r2SCAN-L predicts that La2Au4AgGe3 (space group P-4m2) has a DOS near E_F (about ±0.4 eV) of 0.431 states/eV per atom.

MACE-MPA-0 (machine-learned potential) predicts that orthorhombic antiperovskite Ba3GeO has a volume of 32 Å³ per atom.

HSE06 hybrid DFT gives Mg12CSe11 (space group P1) (closely spaced impurity pair) a calculated energy separation between the highest filled and lowest empty states of 1.768 eV, a total spin magnetic moment of the cell of 4 μ_B and a maximum spin magnetic moment on a single atom of 1.235 μ_B.

MACE-MPA-0 (machine-learned potential) gives Gd2CuPtAl8Ge4 (space group C2/m) a Hill shear modulus of 36.50 GPa, a polycrystalline Young's modulus (Hill) of 94.99 GPa, a highest phonon frequency at q = 0 for the cell used in the calculation of 309.7 cm^-1, an E_mix (ref. GdPtAl4Ge2 and GdCuAl4Ge2, both R-3m) of -2.779 meV atom⁻¹, a ν_VRH of 0.301 and a polycrystalline longitudinal sound velocity of 4.727 km/s.

HISS predicts that NbWSi2C4(11-20) (space group P3m1) (t_film = 7.8 Å) has a DOS near E_F (about ±0.2 eV) of 0.171 states/eV per atom.

HSE06 hybrid DFT predicts that the (001) surface of IrPTe (space group P21/c) (6.0 Å film) has a calculated E_gap of 0.0 eV.

AM05 predicts that neutral copper on the rhodium site (CuRh) (site 1 of 3) in Rh3Ni3Cu2Al8 (space group P4/mmm) (supercell size: 32 atoms, reference: pure elements) (remark: doubtful: it includes the strain energy of another functional's geometry) has a formation energy E_f of 1.4 eV.

GGA-PBEsol predicts that arsenic substituting for germanium (AsGe) in ordered Si0.5Ge0.25Sn0.25 (space group P-3m1) (1-in-8 replacement) has a ΔE_sub of 0.5 eV.